Computed values

- Mg2P3I (R-3m): r2SCAN average volume per atom 33.1 Å^3/atom
- orthorhombic CaGeO3 perovskite: r2SCAN modulus of rigidity (G) 116 GPa, tensile modulus 292 GPa [measured: shear modulus 109 GPa (perovskite, isotropic aggregate value)]
- ZrNbMoS5 (C2/c): r2SCAN+rVV10 magnetization M 0.00 Bohr magnetons per atom
- VMo (Imma): r2SCAN average volume per atom 14.3 Å^3/atom
- Fe2Se3 (Cmc2_1): HSE06 calculated energy band gap 1.43 eV
- K2Co2Si2O7(O2) (P-1): r2SCAN calculated energy band gap 1.11 eV
- Mn3Ni2Be20Al5 (C2): r2SCAN (remark: the magnetic order is undecided) largest atomic magnetic moment 2.62 Bohr magnetons, μ0M 0.13 T, absolute spin polarisation at the Fermi level 18 %
- TaAs3 (C2/m): r2SCAN E_f -0.22 eV/atom
- CuInSn2SiN4 (Cc): r2SCAN+rVV10 average volume per atom 15.0 Å^3/atom
- Ge3As2Se3 (R-3m): r2SCAN+rVV10 density ρ 4.91 g/cc, energy relative to the most stable decomposition products 44 meV per atom, cohesive energy 3.47 eV/atom
- SrCuAsF7 (P21/c): r2SCAN+rVV10 magnetization M 0.00 Bohr magnetons per atom
- Mg5CrAs4 (R3m): r2SCAN+rVV10 average volume per atom 20.4 Å^3/atom